Simulation summary

O2* dissociation to 2 O* on Cp/Rh(211) at 1.7 Cp/nm², 1.78 nm² cell; rev-vdW-DF2 (remark: the search may have missed a lower arrangement of the layer); dTS(O–O) of the breaking bond: 1.69 Å; imaginary frequency of the transition state (magnitude, rigid slab): 399 cm⁻¹; net atomic Bader charges summed over the adsorbate in the transition state: -0.91 e; zero-point energy correction to the forward activation energy: -0.03 eV